Computed values

S4TeZr, Nb-on-Te substitution in a sheet, 1 in 6; r2SCAN; unit-cell parameter a 3.730 angstrom; b 6.509 angstrom; vertical height h between the lowest and highest atoms 2.962 angstrom; mean dopant–neighbour distance over the 6 closest atoms 2.522 angstrom; ΔA_atom/A_atom -1.530 %
CGe5Si2 (Pm), As-on-Ge substitution (site 3 of 5), 1 in 20; r2SCAN (remark: doubtful: a missing or small moment may come from starting with too little spin, or none); energy of substitution 0.4 eV
γ-tellurium dioxide (P212121), Co-on-Te substitution, 1 in 8; PBEsol; calculated gap between the highest occupied and lowest unoccupied levels 0.256 eV
Ag9BS6 (P1); MS0; calculated max. energy gap near E_F 0.580 eV; calculated gap between the highest occupied and lowest unoccupied levels 0.580 eV